Calculated properties

Compound	Space group	Case	Functional	Remark	Result
rutile TiO₂	P4₂/mnm	rhenium-on-titanium substitution (Re(Ti)), total spin moment of 1 μB in the +2 charge state and 2 μB in the +1 charge state, with a metastable structure in the +1 charge state	DFT (r2SCAN)	depends on the cell's size; the host also self-traps holes; from an extrapolated curve; such barriers missed their lab check, and real ones can be far lower	classical barrier for hole capture at charge state +1 (configuration-coordinate diagram) 0.31 eV; Marcus barrier for hole capture in charge state +1 0.36 eV
ferroelectric orthorhombic HfO₂	-	carbon-on-oxygen substitution (C(O)), O site in a shell of 4 Hf, mean radius 2.18 Å, charge states +2 and +1 with net moments of 0 μB and 1 μB respectively, the +1 state being metastable	hybrid DFT (HSE06)	it has rearranged away from the named sites; from an extrapolated curve; such barriers missed their lab check, and real ones can be far lower	classical electron-capture energy barrier from the crossing of the configuration-coordinate curves, initial charge +2 0.06 eV
4H-SiC	-	nitrogen interstitial defect adjacent to a sulfur-on-carbon substitution (Nᵢ–S(C)), C_h site, net magnetic moment 1 μB at q = 0 and 0 μB at q = -1, not the lowest-energy form but a metastable one at q = -1	hybrid DFT (HSE06)	one charge is never the lowest (negative U); one charge would lose its carrier to a band; such barriers missed their lab check, and real ones can be far lower	classical electron-capture energy barrier from the crossing of the configuration-coordinate curves, initial charge 0 0.07 eV; Marcus barrier for conduction-band electron capture by the 0 charge state 0.07 eV
beta-Ga₂O₃	C2/m	strontium-on-gallium substitution (Sr(Ga)), gallium site having 6 oxygen neighbours, mean distance 2.00 Å, excess of spin-up over spin-down worth 1 μB at charge +2 and 2 μB at charge +1	HISS	the same atoms are lower as another defect; the spin is unsure; may be a broken-symmetry spin state; the carrier's state changes on the way, so the curve is extrapolated; from an extrapolated curve; such barriers missed their lab check, and real ones can be far lower	classical electron-capture energy barrier from the crossing of the configuration-coordinate curves, initial charge +2 1.60 eV